monoclinic Mo2W3HfN6 [#12] | DFT (PBE) | heat of formation -0.48 eV atom⁻¹